Simulation summary

We ran ωB97M-V//r2SCAN+rVV10 on H2 on clean GaN(10-10) (coverage 1.01 per nm², reacted: split into H (on N) and H (on Ga), 1 H-H bond opened) (remark: not checked against measurements; other products may be lower) and found that its E_ads for reactive adsorption from the gas phase (negative if exothermic) is -1.52 eV.
We ran rev-vdW-DF2//r2SCAN+rVV10 on Cl2 adsorbed on bare AlN(10-10) (coverage 1.08 per nm², reacted: split into Cl (on Al) and Cl (on N), 1 Cl-Cl bond opened) (remark: not checked against measurements; other products may be lower) and found that its E_ads for reactive adsorption from the gas phase (negative if exothermic) is -3.46 eV.
We ran r2SCAN+rVV10 on HBr adsorbed on bare monoclinic WO3(001) (coverage 0.92 per nm², reacted: split into Br (on W) and H (on O), 1 Br-H bond opened) (remark: not checked against measurements; other products may be lower) and found that its E_ads for reactive adsorption from the gas phase (negative if exothermic) is -0.76 eV.
We ran r2SCAN+rVV10 on HBr on clean RuO2(110) (coverage 0.85 per nm², reacted: split into Br (on Ru) and H (on O), 1 Br-H bond opened) (remark: this method missed its lab check; the slab's magnetism is unchecked; the slab's magnetism is probably much exaggerated) and found that its E_ads for reactive adsorption from the gas phase (negative if exothermic) is -2.36 eV.